RPBE run on threefold-coordinated Si atom bonded to two Si and one O, close to the HfO2/Si(001) interface, 0.4 Å into the Si from interface 1, the upper (001) face of Si against HfO2, total charge 0, reaction: Si• + HCl → Si-Cl + H (remark: one path at one site in one model; the released atom ends up bonded, not free; the path dips below its end; the products have a lower arrangement; not checked against measurements) finished: energy of the reaction-path end point relative to the neutral dangling bond and HCl at infinite separation = 0.97 eV